Formula  Space group  Theory  Elastic Debye temperature [K]
GeGa2O4  #40  PBEsol  305.0